{"compound": "LaYBi", "space_group": "P4/nmm", "system": "(100) surface, 6.9 Å film", "method": "HISS", "calculated E_g [eV]": 0.00}
{"compound": "Tl2Pb2Se3(110) surface", "space_group": "C2/m", "system": "4.1 Å film", "method": "PBEsol", "calculated E_g [eV]": 0.93}
{"compound": "Sc3Zr", "space_group": "Pmmn", "method": "OFR2", "calculated E_g [eV]": 0.00}
{"compound": "Zr3B4", "space_group": "Immm", "system": "(100) surface, 8.0 Å film", "method": "HSEsol", "calculated E_g [eV]": 0.00}
{"compound": "MnAu5Al", "space_group": "P4/mmm", "method": "LDA", "calculated E_g [eV]": 0.00}
{"compound": "HfNb2MoC4", "space_group": "C2/m", "method": "HSE06", "calculated E_g [eV]": 0.00}
{"compound": "Sc6N5(110) surface", "space_group": "C2/m", "system": "4.5 Å film", "method": "PBEsol", "calculated E_g [eV]": 0.00}
{"compound": "AcAt3", "system": "(0001) surface slab, about 12 Å thick, with Br for the outermost At", "method": "HSE06", "calculated E_g [eV]": 3.00}
{"compound": "MgLaSc2Pd4(11-20) surface", "space_group": "R-3m", "system": "9.1 Å film", "method": "PBEsol", "calculated E_g [eV]": 0.00}
{"compound": "TiNb2B2(101) surface", "space_group": "P4/mbm", "system": "11.5 Å film", "method": "PBEsol+DMFT", "calculated E_g [eV]": 0.00}
{"compound": "Cd4HgS4Se", "space_group": "Cm", "method": "HSE06", "calculated E_g [eV]": 1.46}
{"compound": "Cu3Sc2InO6", "space_group": "C2/m", "method": "HSE06", "calculated E_g [eV]": 3.19}